Simulation summary

crystal, case, functional, remark, initial-state O 1s binding-energy shift (relative to its element's mean in the defect-free film) [eV], initial-state O 1s binding-energy shift (relative to the same atom without the defect) [eV]
amorphous InGaZnO4 of low density (5.53 g/cm³), "O atom (bonded to 2 Ga and 1 Zn; 3.71 Å from the defect) at interstitial H (charge +1; as a hydroxyl; nearest metals In at 2.5 Å, Zn at 2.6 Å, In at 2.6 Å, Zn at 2.7 Å and Ga at 2.9 Å)", r2SCAN, "not checked against measurements; a learned potential made the glass; includes a lasting rearrangement of the glass; without the cell's charged background, about 0.2 eV higher per unit of positive charge; with the core hole its sign may differ", -0.05, -0.05